Within r²SCAN, the Σ11 (110)/(-7 -7 12)[1-10] asymmetric tilt grain boundary in bcc W is found to have a closest W-W approach of 2.45 angstrom.